tetragonal CN4Sc5 (space group #87); r²SCAN; electronic density of states near the Fermi level (within about 0.2 eV) 0.287 states/eV per atom
high-temperature cubic Ni3Sn, at a pressure of 4 GPa; r²SCAN; lattice constant a 5.829 Å; ρ_calc 9.887 g cm⁻³; mean NN distance 2.524 Å; smallest first-neighbour distance of nickel 2.524 Å; first-shell Ni bond distance (max.) 2.524 Å; relative change in volume ΔV/V0 -2.042 %; vs experiment: Ni3Sn (Fe3Al type (D0_3), Fm-3m) at ambient pressure: a = 5.98 Å
orthorhombic Bi2CoFeO8 (space group #65), +0.75% (100) biaxial strain; MACE-MPA-0 (machine-learned potential); strain energy per atom 1.209 meV atom⁻¹; average of the two in-plane principal stresses (tension taken as positive) 2.051 GPa
tetragonal OsRb3S4 (space group #139); TASK; electronic density of states near the Fermi level (within about 0.2 eV) 0.588 states/eV per atom; spin polarisation of the electronic states near the Fermi level 88.63 %; largest single-site spin moment (m_max) 0.932 μ_B